DFT results

Formula  Case  Method  Remark  χ (mean of both faces) [eV]
free-standing (100) slab of tetragonal (P42/nmc) Hf0.5Zr0.5O2 with 7 cation layers  indexed on a 3.6 × 3.6 × 5.2 Å cell, Hf and Zr in alternate planes, bare  one-shot HSE06 on r²SCAN+rVV10 orbitals and geometries  not checked against measurements; it may have no barrier to the lower form; only metastable; the k-mesh can miss a band edge  2.13